Computed values

compound; symmetry; case; theory; average atomic volume from MBD-corrected PBE [Å³/atom]; binding energy of chains in PBE+MBD [meV/Å]
BOF; Pnma, orthorhombic; scheme: MBD, parts: chains; PBE+MBD; 11.63; 101